TmPt2B (space group P6222)
functional: DFT (PBE)
remark: 4f moments left out
net spin moment: 0.00 μ_B/atom

defect chalcopyrite In2CdTe4
functional: HSEsol
net spin moment: 0.00 μ_B/atom

trigonal CaSr3Sb2O9 (space group P-3m1, no. 164)
functional: r2SCANh
net spin moment: 0.00 μ_B/atom

monoclinic cesium potassium iron sulfide CsKFe2S4 (space group P2/c, no. 13)
functional: r2SCAN meta-GGA
net spin moment: 0.00 μ_B/atom